Simulation summary

Formula; Space group; System; Theory; Remark; Result
unsupported orthorhombic TiO₂(110) film (α-PbO₂ type, Pbcn, 4 cation layers); -; Miller indices referred to a 4.5 × 5.5 × 4.9 Å cell, 3 H₂O adsorbed per 35 Å² surface cell on each side; r2SCAN+rVV10; "not checked against measurements; some molecules are loosely bound and turn easily; sensitive to the arrangement of H"; "effective coordination number (ECoN) of cation layer 1 from the higher-vacuum-level surface 5.6; effective coordination number (ECoN) of cation layer 2 from the higher-vacuum-level surface 5.6; effective coordination number (ECoN) of cation layer 3 from the higher-vacuum-level surface 5.6; effective coordination number (ECoN) of cation layer 4 from the higher-vacuum-level surface 5.5"
S monomer on W(100); -; -; r2SCAN+rVV10; the slab's magnetism may be an artefact; "distance to the closest W atom at the energetically most favorable site 2.52 angstrom; had at the global-minimum site (zero at the clean surface's outermost atom) 1.15 angstrom; Bader charge at the most stable site -1.08 e; absolute value of the Hirshfeld-projected spin moment on the adatom, most stable site 0.00 μB"
atomic F adsorbed on Al-terminated γ-TiAl(110) precovered with 17.5 Al per nm²; -; in-plane cell area 1.37 nm²; RPBE//rev-vdW-DF2; the same calculation in rev-vdW-DF2 missed its lab check on clean surfaces; "adsorption energy ΔE_ads (exothermic negative) -5.14 eV; adsorption energy penalty vs. the clean surface (positive = weaker binding) -0.28 eV"
amorphous In-Ga-O with In:Ga = 1:1; -; "In atom (bonded to 4 O and 1 H; to 5 O without the defect; 2.10 Å from the defect) at an O vacancy holding one H (charge +1; as H on metal; the missing O was bonded to 3 In and 1 Ga; nearest metals In at 2.0 Å, In at 2.1 Å, Ga at 2.4 Å, In at 2.6 Å and In at 3.8 Å)"; HSE06 on r2SCAN geometries; "such values missed their lab check, which had only other elements; a learned potential made the glass"; nuclear quadrupole interaction constant C_Q(¹¹⁵In) -239 MHz
amorphous In-Zn-O with In:Zn = 1:3; -; "O atom (bonded to 2 In and 2 Zn; 2.65 Å from the defect) at an O vacancy (charge +2; the missing O was bonded to 3 In and 1 Zn; nearest metals In at 2.0 Å, Zn at 2.3 Å, In at 2.4 Å, In at 2.7 Å and In at 3.5 Å)"; r²SCAN; "not checked against measurements; a learned potential made the glass; includes a lasting rearrangement of the glass; without the cell's charged background, about 0.2 eV higher per unit of positive charge; with the core hole its sign may differ"; "initial-state ΔBE(O 1s) vs. the O mean in the defect-free film 0.18 eV; initial-state O 1s core-level shift (CLS) from the same atom's binding energy in the pristine structure 0.46 eV"
(2×1)-reconstructed Ge(100) surface with each dimer atom capped by one H; -; "surface Ge atom (bonded to 3 Ge, and to Si of the adsorbate; level with the adsorbate-free surface's top heavy atom) beside the adsorbed product of the step Ge-H* + SiCl4 → Ge-SiCl3* + HCl, coverage = 0.78/nm2"; HSE06 ΔSCF on r2SCAN+rVV10 geometries; "its lab check passed, but had no case like this; a 3p hole stands in for the 3d one; the product may have lower forms"; "Ge 3d5/2 binding energy (referenced to the vacuum level of the adsorbate-free surface, calibrated to one measured line) 33.83 eV; Ge 3d5/2 CLS relative to the substrate component 0.13 eV"
adsorbed CH₂ on the silicon-terminated (101̄2) surface of NbSi₂ already bearing 7.8 CH₃ per square nanometer; -; in-plane cell area 1.53 nm²; rev-vdW-DF2; "the surface itself rearranges; an adsorbed state may be short-lived; may include a further rebuilding of the surface"; "shortest interfacial C–Si bond, adsorbate C to surface Si 1.88 angstrom; shortest interfacial C–Nb bond, adsorbate C to surface Nb 2.75 angstrom; shortest interfacial H–Nb bond, adsorbate H to surface Nb 2.12 angstrom; longest intra-adsorbate C-H bond length 1.15 angstrom"
low-density amorphous structure of InGaZnO₄ at 4.75 grams per cubic centimetre; -; "O atom (bonded to 1 Ga and 2 Zn; 3.82 Å from the defect) at interstitial H (charge -1; as a hydroxyl; nearest metals Zn at 2.6 Å, Zn at 2.7 Å, In at 3.0 Å, Ga at 3.5 Å and In at 3.8 Å)"; HSE06 on r2SCAN geometries; "such values missed their lab check; a learned potential made the glass; the structure isn't a minimum in HSE06; metals trap two of the electrons, and in HSE06 such forms are almost never as stable as charge +1; includes a lasting rearrangement of the glass"; ¹⁷O C_Q 5.82 MHz
HfO2; Pca21; Sr on Hf's site next to Y on Hf's site, charge 0, spin 1/2, about C1 symmetry, nucleus: O with 2 Hf at 2.10 to 2.12 Å, 1 O at 2.33 Å and 1 Sr at 2.47 Å, with the most spin; HSE; "a lower, rearranged state exists; the electron may be partly the host's own"; "¹⁷O isotropic hyperfine coupling constant -50.6 MHz; A_dip(¹⁷O) (A∥ = A_iso + 2A_dip) -109 MHz; ¹⁷O quadrupole coupling constant -12.1 MHz; quadrupolar asymmetry parameter ηQ 0.21; N↑ − N↓ in the atom's Voronoi cell 0.705 electrons; site-projected net spin of s character (PAW sphere) 0.011 electrons"
Ta2AlC; P63/mmc; Ag on Al's site; PBEsol on r2SCAN geometries; not checked against measurements; heat of solution of silver (references: bulk Ag and bulk Al) 1.06 eV
bixbyite In₂O₃; -; substitutional As on the O site, q = +3, off-site relaxation to a geometry resembling As_i + neighboring vacancy; PBEsol (partly with r2SCAN force constants) + T-matrix; "not checked against measurements; the defect's scattering is probably a little low; a charged defect's resonance can depend on the cell's size"; lowest resonant phonon-scattering frequency, sharp or broad, from the scattering phase shifts 1.5 THz
initially clean asymmetric-dimer Si(100)-p(2×2) with Br added to a coverage of 3.4 × 10¹⁴ atoms/cm²; -; recoil ejection of Br from the surface, single trajectory, topmost Br bonded to 1 surface Si atom and given 4.746 eV of kinetic energy along the outward normal, 1.18 nm² supercell, T = 0 K; r2SCAN molecular dynamics; -; "sphere-integrated magnetic moment on the Br after 16.28 fs 0.00 μB; sphere-integrated magnetic moment on the Br after 35.22 fs 0.00 μB; sphere-integrated magnetic moment on the Br after 58.12 fs 0.00 μB; sphere-integrated magnetic moment on the Br after 85.95 fs 0.31 μB; sphere-integrated magnetic moment on the Br after 121.72 fs 0.42 μB; sphere-integrated magnetic moment on the Br after 169.41 fs 0.45 μB"
decomposition of adsorbed HCOOH to adsorbed HCO and adsorbed OH on Rh(211) with 5.6 preadsorbed Cl atoms per nm²; -; in-plane cell area 1.07 nm²; harmonic transition-state theory on optB88-vdW//rev-vdW-DF2; "the same calculation in rev-vdW-DF2 missed its lab check on clean surfaces' barriers; the barrier may be too high, as the path starts above the reactants' lowest state; the layer rearranges into a higher form than its reference, and a lower one may exist"; "decadic logarithm of the forward rate coefficient in s⁻¹ at 200 °C 1.6; decadic logarithm of the forward rate coefficient in s⁻¹ at 300 °C 3.4; decadic logarithm of the forward rate coefficient in s⁻¹ at 400 °C 4.7; log10 of the reverse rate constant in s⁻¹ at 300 °C, per site at unit coverages 6.7; log10 of the reactive sticking probability at 300 °C, assuming no blocking by the layer -7.8"
pristine CuO(111) surface; -; "top Cu atom (originally bonded to 3 O) carrying 1 acnac (the surface has 1 H on its O atoms; acnac = 4-iminopent-2-en-2-olate), surface area of 1.39 nm² per cell"; r2SCAN+rVV10; r2SCAN+rVV10 distorts this crystal's cell; "Bader partial charge on the copper atom 1.11 e; overall QTAIM (Bader) charge of the ligands -0.56 e; Δz of the Cu atom (positive outward) 0.20 angstrom; shortest copper–surface bond length 1.93 angstrom; remaining back-bond count of the Cu atom to the surface 3"
beta-Si₃N₄; -; Ti–P defect pair (Ti_Si–P_Si), charge 0, spin 1/2, about C1 symmetry, nucleus: Ti with 4 N at 1.91 to 1.98 Å, part of the defect and with the most spin; r2SCAN on HSE06 geometries; not checked against measurements; CQ(⁴⁷Ti) 34.3 MHz
the aqueous cleavage of the Si-O bond of Si(C6H5)(OH)2-OSiH3 (a cluster model of a low-k film or a silane's monolayer) by HF2⁻; -; 3 further explicit waters, etchant at 1 mol/L, associative path; ωB97M-V/SMD//B3LYP-D4; this method missed its lab check; "free energy of the pre-reaction complex with respect to the isolated reactants at 25 °C 10.2 kJ/mol; first transition-state free energy referenced to the reactants at infinite separation (silicon–fluorine bond formation, 25 °C) 44.3 kJ/mol; free energy of intermediate 1 (adduct) at 25 °C with respect to the separated reactants 31.2 kJ/mol; Gibbs free energy change from the separated reactants to the second intermediate, an adduct, at 25 °C 33.5 kJ/mol; ΔG(TS3, Si–O cleavage) vs. separated reactants at 25 °C 38.1 kJ/mol; free energy of the product complex with respect to the isolated reactants at 25 °C 1.7 kJ/mol"